Computed values

We ran HSE06 on r2SCAN geometries on a Ga atom (bonded to 4 O at 1.83 to 1.89 Å) in underdense amorphous InGaZnO4 of density 5.24 g/cm³ (sample 8, generated by quenching, no defect introduced) (remark: such values missed their lab check; a learned potential made the glass) and found that its quadrupole coupling C_Q of ⁷¹Ga is 16.1 MHz. When initially bare Cu(111), after adsorbing 9.1 Br per nm² (0.66 nm² cell) is calculated with r2SCAN+rVV10 (remark: a rebuilt layer, which a real surface needn't reach), the number of broken back bonds in the cell is 8. When a Mn-for-Si substitution (Mn_Si) in Co1 Si2 in Fm-3m, #225 is calculated with RPBE on r2SCAN geometries (remark: not checked against measurements), the solution energy (against bulk Mn and bulk Si) is 0.67 eV. We ran HSE06 on r2SCAN geometries on a Ga atom (bonded to 4 O; 2.84 Å from the defect) at interstitial H (charge -1; as H on metal; nearest metals In at 1.8 Å, In at 2.0 Å, Ga at 2.8 Å, In at 3.0 Å and Ga at 3.7 Å) in amorphous In-Ga-O with In:Ga = 3:1 (remark: such values missed their lab check; a learned potential made the glass; usually not the lowest form at this charge) and found that its quadrupole coupling C_Q of ⁷¹Ga is 18.2 MHz. We ran transition-state theory on HSE06-D3(BJ)//r2SCAN+rVV10 on the reaction Ru(acac)2(CO)2 → Ru(acac)2(CO)* + CO (Ru(acac)2(CO)2 = bis(acetylacetonato)dicarbonylruthenium) on β-Si3N4(0001) with 6.0 × 10¹⁴ cm⁻² OH and 6.0 × 10¹⁴ cm⁻² NH (10 Pa gas pressure, 1.50 nm² cell) (remark: r2SCAN+rVV10 missed its lab check on sticking probabilities; a lower path may exist; the saddle may be that of another motion; the slab has a lower form; with estimated vibrations) and found that its log10 of the net rate per site in s⁻¹, ignoring competing reactions (150 °C) is -14.5, its log10 of the net rate per site in s⁻¹, ignoring competing reactions (250 °C) is -12.3, its log10 of the net rate per site in s⁻¹, ignoring competing reactions (350 °C) is -10.7 and its log10 of the net rate per site in s⁻¹, ignoring competing reactions (450 °C) is -9.6. When the reaction O-H* + ZnCl2 → O-ZnCl* + HCl (first ligand exchange) on hydroxylated bixbyite In2O3(111) with 3.4 bridging OH/nm² (slab model with a 1.78 nm² lateral cell) is calculated with transition-state theory on rev-vdW-DF2//r2SCAN+rVV10 (remark: r2SCAN+rVV10 missed its lab check on barriers; the products lie above the transition state), the log10 of the rate constant of crossing the barrier in s⁻¹ (from the adsorbed state, 100 °C) is -9.0, the log10 of the rate constant of crossing the barrier in s⁻¹ (from the adsorbed state, 200 °C) is -4.1, the log10 of the rate constant of crossing the barrier in s⁻¹ (from the adsorbed state, 300 °C) is -0.9 and the log10 of the rate constant of crossing the barrier in s⁻¹ (from the adsorbed state, 400 °C) is 1.3. When amorphous Ta40W35Si25 with an Ta vacancy (avg. over sites) is calculated with DFT-r2SCAN (remark: not checked against measurements; a learned potential made the glass; only 2 sites gave a value; sites were chosen for an easy hop of the host's atom), the formation energy (against bulk Ta) is 2.87 eV. When an N atom (bonded to 2 C, and to Si of the surface) of intact adsorbed 1,2,4-triazole on dehydrated a-SiO2 surface carrying free OH groups (1.4 per nm²) alongside strained, exposed Si atoms (coverage = 0.69/nm2) is calculated with PBEsol ΔSCF on r2SCAN+rVV10 geometries (remark: its lab check passed, but had no case like this; one small patch, and a learned potential made the glass; the surface is metastable, as it has a lower form), the core-level N 1s binding energy (from the vacuum level of the adsorbate-free surface, calibrated to one measured line) is 407.40 eV. When the gas-phase dissociative electron attachment e⁻ + GeEt2 → GeEt + C2H5⁻ is calculated with CCSD(T)//ωB97X-D3(BJ) (remark: not checked against measurements), the thermochemical threshold energy at 0 K is 2.81 eV. When the aqueous cleavage of the Ga-O bond of Ga(OH)2(H2O)-OZn(OH)(H2O)2 (a cluster model of an oxide of In, Ga, Zn or Sn, such as IGZO or ITO) by OH⁻ (1 M etchant, +3 explicit H2O, hydrolytic cleavage) is calculated with LC-ωPBE-D3(BJ)/SMD//B3LYP-D4 (remark: this method missed its lab check; the metal has fewer neighbors than in many solids, so may react far more easily than its film; the metal may hold too few waters; ωB97M-V's barriers on metals are below measured ones; forms with a further bridge, which can be much lower, were left out), the Gibbs energy barrier at 25 °C (largest rise from the reactants or any minimum reached first) is 40.0 kJ/mol and the log10 of the Eyring rate per bond in s⁻¹ (25 °C, 1 mol/L of etchant) is 5.8. We ran DFT-r2SCAN on a freestanding 0.42 nm (111) film of Ru1 Si1 in Pm-3m, #221 (5 atomic planes, top and bottom surfaces terminated by silicon) (remark: this method missed its lab check on elements' work functions) and found that its work function is 5.23 eV. We ran transition-state theory on HSE06-D3(BJ)//r2SCAN+rVV10 on the reaction Si-H* + Si2Cl6 → Si-Si(SiCl3)Cl2* + HCl (ligand exchange on a hydrogen-ended surface; SiCl3 = trichlorosilyl) on Si(111), with one H on each top Si atom (1.15 nm² cell) (remark: not checked against measurements) and found that its log10 of the rate of crossing the barrier in s⁻¹ (from the gas at 1 Torr, per free site, 100 °C) is -24.8, its log10 of the rate of crossing the barrier in s⁻¹ (from the gas at 1 Torr, per free site, 200 °C) is -19.4, its log10 of the rate of crossing the barrier in s⁻¹ (from the gas at 1 Torr, per free site, 300 °C) is -15.9, its log10 of the rate of crossing the barrier in s⁻¹ (from the gas at 1 Torr, per free site, 400 °C) is -13.3, its log10 of the rate constant of crossing the barrier in s⁻¹ (from the adsorbed state, 100 °C) is -18.6 and its log10 of the rate constant of crossing the barrier in s⁻¹ (from the adsorbed state, 200 °C) is -12.0. We ran PBEsol on rescaled r2SCAN geometries on an extra O atom in amorphous Ta4N (mean over cells, without zero-point energy) (remark: not checked against measurements; a most stable site has a host atom moved to another place, and a lower one may have been missed; for H in metallic glasses such barriers are mostly above the measured ones; a learned potential made the glass) and found that its activation energy of diffusion is 1.93 eV. When the gas-phase dissociative ionization e⁻ + CClBr → CCl + Br⁺ + 2 e⁻ is calculated with r2SCAN-D4//ωB97X-D3(BJ), the thermochemical threshold energy at 0 K is 14.52 eV. We ran ωB97M-V/C-PCM//B3LYP-D4 on Si–O bond scission in aqueous SiF3-OSi(OH)3, a molecular model of SiO2, by H2O with the aid of H2SO4 (associative route in 1 M pre-associated etchant with 3 extra explicit solvent waters) (remark: this method missed its lab check; the change with temperature is unreliable) and found that its log10 of the Eyring rate per bond in s⁻¹ (80 °C, 1 mol/L of preassociated etchant) is 1.7 and its log10 of the Eyring rate per bond in s⁻¹ (160 °C, 1 mol/L of preassociated etchant) is 1.9. We ran rev-vdW-DF2//r2SCAN+rVV10 on the reaction N-H* + HfCl4 → N-HfCl3* + HCl (first ligand exchange) on AlN(10-10), with one NH2 on each top Al and one H on each top N (0.93 nm² cell) (remark: not checked against measurements) and found that its adsorption energy before reaction (negative if bound) is -1.87 eV and its reaction energy (from the separated reactants to the separated products, at the best site found) is -0.39 eV.